DFT results

Within DFT-PBEsol, CoAg7 [I4/mmm] (remark: not the ground state) is found to have a C13 of 113.3 GPa, a C33 of 148.5 GPa, a C44 of 62.71 GPa, a highest spin magnetic moment among all atomic sites of 1.732 Bohr magnetons, a ν (Hill average) of 0.356 and an isotropic aggregate V_P of 4.095 km s⁻¹.
Within DFT-PBEsol, ordered PdAl0.5Ga0.5 [P4/mmm] is found to have a C13 of 156.2 GPa, a C33 of 189.9 GPa, a C44 of 72.26 GPa, a ν (Hill average) of 0.384, an isotropic aggregate V_P of 4.970 km s⁻¹ and a polycrystalline shear wave velocity of 2.157 km s⁻¹.
Within DFT-PBEsol, CaGa2Se4 (calcium selenogallate) [I422] is found to have a C13 of 19.06 GPa, a C33 of 107.5 GPa, a C44 of 23.57 GPa, a ν (Hill average) of 0.259, an isotropic aggregate V_P of 3.694 km s⁻¹ and a polycrystalline shear wave velocity of 2.106 km s⁻¹.
Within DFT-PBEsol, Hf2InN [R-3m] is found to have a C13 of 101.1 GPa, a C33 of 252.5 GPa, a C44 of 76.08 GPa, a ν (Hill average) of 0.266, an isotropic aggregate V_P of 4.653 km s⁻¹ and a polycrystalline shear wave velocity of 2.627 km s⁻¹.
Within optB88-vdW, SrLiSb [P-6m2] is found to have a C13 of 7.60 GPa, a C33 of 73.53 GPa, a C44 of 14.81 GPa, a ν (Hill average) of 0.215, an isotropic aggregate V_P of 3.943 km s⁻¹ and a polycrystalline shear wave velocity of 2.377 km s⁻¹.
ordered Mg0.5Cd0.5Sc [P4/mmm] was studied in DFT-PBEsol, where its C13 equals 57.32 GPa, its C33 equals 78.37 GPa, its C44 equals 64.10 GPa, its polarization-averaged intraband plasma energy equals 3.294 eV, its in-plane Drude plasma frequency equals 2.893 eV and its c-axis Drude plasma frequency equals 3.977 eV.
BaMgAu2 [R-3m] was studied in DFT-PBEsol, where its C13 equals 28.52 GPa, its C33 equals 63.95 GPa, its C44 equals 19.00 GPa, its ν (Hill average) equals 0.300, its isotropic aggregate V_P equals 2.964 km s⁻¹ and its polycrystalline shear wave velocity equals 1.585 km s⁻¹.
Within DFT-PBEsol, TaNb5Fe2 [I4/mmm] is found to have a C13 of 144.2 GPa, a C33 of 294.4 GPa, a C44 of 56.71 GPa, a highest spin magnetic moment among all atomic sites of 1.045 Bohr magnetons, a ν (Hill average) of 0.361 and an isotropic aggregate V_P of 5.306 km s⁻¹.
Within DFT-PBEsol, V2IrC [R3m] is found to have a C13 of 173.2 GPa, a C33 of 582.4 GPa, a C44 of 139.3 GPa, a ν (Hill average) of 0.271, an isotropic aggregate V_P of 6.698 km s⁻¹ and a polycrystalline shear wave velocity of 3.754 km s⁻¹.
AgCuHgSiS4 [I-4] was studied in DFT-PBEsol, where its C13 equals 66.03 GPa, its C33 equals 90.97 GPa, its C44 equals 30.08 GPa, its ν (Hill average) equals 0.362, its isotropic aggregate V_P equals 4.443 km s⁻¹ and its polycrystalline shear wave velocity equals 2.063 km s⁻¹.
Ca2In2O5 [I-42m] was studied in DFT-PBEsol, where its C13 equals 108.6 GPa, its C33 equals 183.5 GPa, its C44 equals 47.48 GPa, its ν (Hill average) equals 0.360, its isotropic aggregate V_P equals 5.610 km s⁻¹ and its polycrystalline shear wave velocity equals 2.624 km s⁻¹.
In2BiSe [R-3m] was studied in DFT-r2SCAN, where its C13 equals 42.96 GPa, its C33 equals 68.20 GPa, its C44 equals 23.68 GPa, its ν (Hill average) equals 0.354, its isotropic aggregate V_P equals 3.088 km s⁻¹ and its polycrystalline shear wave velocity equals 1.467 km s⁻¹.
Ge2MgS2Te [P3m1] was studied in DFT-PBEsol, where its C13 equals 31.01 GPa, its C33 equals 69.85 GPa, its C44 equals 19.49 GPa, its ν (Hill average) equals 0.284, its isotropic aggregate V_P equals 4.311 km s⁻¹ and its polycrystalline shear wave velocity equals 2.368 km s⁻¹.
ordered Mg0.25Hg0.5Zn0.25S [R3m] was studied in DFT-PBEsol, where its C13 equals 44.91 GPa, its C33 equals 103.8 GPa, its C44 equals 15.94 GPa, its ν (Hill average) equals 0.365, its isotropic aggregate V_P equals 3.949 km s⁻¹ and its polycrystalline shear wave velocity equals 1.819 km s⁻¹.
Within BEEF-vdW, HfSiS4 [I4_1/amd] is found to have a C13 of 59.65 GPa, a C33 of 222.5 GPa, a C44 of 49.62 GPa, a ν (Hill average) of 0.281, an isotropic aggregate V_P of 5.706 km s⁻¹ and a polycrystalline shear wave velocity of 3.151 km s⁻¹.
Within DFT-PBEsol, RbLiCdS2 [I-4m2] is found to have a C13 of 13.48 GPa, a C33 of 43.12 GPa, a C44 of 8.24 GPa, a ν (Hill average) of 0.276, an isotropic aggregate V_P of 3.491 km s⁻¹ and a polycrystalline shear wave velocity of 1.941 km s⁻¹.
Within DFT-PBEsol, TiNbZn2 [P4/mmm] is found to have a C13 of 115.9 GPa, a C33 of 199.1 GPa, a C44 of 121.0 GPa, a polarization-averaged intraband plasma energy of 4.825 eV, an in-plane Drude plasma frequency of 5.251 eV and a c-axis Drude plasma frequency of 3.833 eV.
Within DFT-PBEsol, ordered Cs0.5K0.5NaS [P4mm] is found to have a C13 of 19.09 GPa, a C33 of 34.26 GPa, a C44 of 8.00 GPa, a ν (Hill average) of 0.307, an isotropic aggregate V_P of 3.667 km s⁻¹ and a polycrystalline shear wave velocity of 1.936 km s⁻¹.
Zr2CN [R-3m] was studied in DFT-PBEsol, where its C13 equals 144.3 GPa, its C33 equals 461.0 GPa, its C44 equals 195.0 GPa, its ν (Hill average) equals 0.210, its isotropic aggregate V_P equals 8.381 km s⁻¹ and its polycrystalline shear wave velocity equals 5.077 km s⁻¹.
ordered Cd0.5Zn0.5S0.25Se0.75 [P3m1] was studied in DFT-PBEsol, where its C13 equals 40.41 GPa, its C33 equals 110.2 GPa, its C44 equals 16.40 GPa, its ν (Hill average) equals 0.347, its isotropic aggregate V_P equals 4.025 km s⁻¹ and its polycrystalline shear wave velocity equals 1.948 km s⁻¹.
CaCuTeF [P4/nmm] was studied in PBEsol+SOC, where its C13 equals 48.47 GPa, its C33 equals 79.45 GPa, its C44 equals 8.00 GPa, its ν (Hill average) equals 0.382, its isotropic aggregate V_P equals 3.888 km s⁻¹ and its polycrystalline shear wave velocity equals 1.701 km s⁻¹.
Li2Ba2BiAs [P-6m2] was studied in DFT-PBEsol, where its C13 equals 20.94 GPa, its C33 equals 47.89 GPa, its C44 equals 27.78 GPa, its ν (Hill average) equals 0.203, its isotropic aggregate V_P equals 3.520 km s⁻¹ and its polycrystalline shear wave velocity equals 2.148 km s⁻¹.
Within DFT-r2SCAN, Y3CoZn2 [P4/mmm] is found to have a C13 of 49.52 GPa, a C33 of 101.3 GPa, a C44 of 48.13 GPa, a highest spin magnetic moment among all atomic sites of 1.510 Bohr magnetons, a ν (Hill average) of 0.259 and an isotropic aggregate V_P of 4.528 km s⁻¹.
Y2ScZn [P4mm] was studied in DFT-PBEsol, where its C13 equals 40.28 GPa, its C33 equals 74.03 GPa, its C44 equals 38.01 GPa, its polarization-averaged intraband plasma energy equals 2.692 eV, its in-plane Drude plasma frequency equals 2.979 eV and its c-axis Drude plasma frequency equals 1.996 eV.
K2InBiCl6 [R3] was studied in DFT-PBEsol, where its C13 equals 14.97 GPa, its C33 equals 18.61 GPa, its C44 equals 7.65 GPa, its ν (Hill average) equals 0.369, its isotropic aggregate V_P equals 2.834 km s⁻¹ and its polycrystalline shear wave velocity equals 1.291 km s⁻¹.
ordered Sc0.5In0.5N [P-4m2] was studied in DFT-PBEsol, where its C13 equals 122.9 GPa, its C33 equals 165.9 GPa, its C44 equals 60.87 GPa, its ν (Hill average) equals 0.359, its isotropic aggregate V_P equals 6.155 km s⁻¹ and its polycrystalline shear wave velocity equals 2.887 km s⁻¹.
Within DFT-HSE06, ordered Ba0.5Sr0.5TeO3 [R-3] is found to have a C13 of 28.83 GPa, a C33 of 51.32 GPa, a C44 of 15.61 GPa, a ν (Hill average) of 0.302, an isotropic aggregate V_P of 3.904 km s⁻¹ and a polycrystalline shear wave velocity of 2.078 km s⁻¹.
Within DFT-PBEsol, Na2SrSnCl6 [R3] is found to have a C13 of 17.73 GPa, a C33 of 26.28 GPa, a C44 of 10.22 GPa, a ν (Hill average) of 0.346, an isotropic aggregate V_P of 3.439 km s⁻¹ and a polycrystalline shear wave velocity of 1.667 km s⁻¹.
Within DFT-PBEsol, ZnTi2Mo [P4/mmm] is found to have a C13 of 99.07 GPa, a C33 of 197.5 GPa, a C44 of 28.74 GPa, a polarization-averaged intraband plasma energy of 4.632 eV, an in-plane Drude plasma frequency of 4.833 eV and a product of resistivity and electron mean free path, averaged over directions of 8.929 10⁻¹⁶ Ω m².
SrZrNi2 [P4/mmm] was studied in DFT-HSE06, where its C13 equals 29.93 GPa, its C33 equals 142.0 GPa, its C44 equals 19.58 GPa, its ν (Hill average) equals 0.293, its isotropic aggregate V_P equals 4.353 km s⁻¹ and its polycrystalline shear wave velocity equals 2.354 km s⁻¹.
ordered NaSn0.5Ge0.5I3 [R3] was studied in DFT-PBEsol, where its C13 equals 16.33 GPa, its C33 equals 28.52 GPa, its C44 equals 10.85 GPa, its ν (Hill average) equals 0.328, its isotropic aggregate V_P equals 2.537 km s⁻¹ and its polycrystalline shear wave velocity equals 1.284 km s⁻¹.
Rb3ClBr2 [P-3m1] was studied in DFT-PBEsol, where its C13 equals 11.90 GPa, its C33 equals 20.55 GPa, its C44 equals 11.73 GPa, its ν (Hill average) equals 0.286, its isotropic aggregate V_P equals 2.748 km s⁻¹ and its polycrystalline shear wave velocity equals 1.505 km s⁻¹.